* Mn3Ir in P6_3/mmc: r2SCAN meta-GGA interband ε_2 at 3 eV 19, interband ε_2 at 5 eV 9.2
* Sr2MgIr in R3m: r2SCAN+rVV10 V_zz(Mg) 2.47 ×10²¹ V/m², EFG asymmetry parameter η at the Mg site 0.00, absolute value of the nuclear quadrupole coupling constant of magnesium 11.9 MHz, highest Mg NQR frequency 3.56 MHz